compound  space group  system  theory  computed band gap [eV]
Si5GeSn4  I-4m2  at 4 GPa  TASK  0.73